Computed values

1. SrScPO (Pmc21): LDA (remark: doubtful) conduction-band effective mass 0.88 mₑ
2. ordered Sn2ZnS1.5Se1.5 (P3m1, no. 156): HSE06 conduction-band effective mass 0.94 mₑ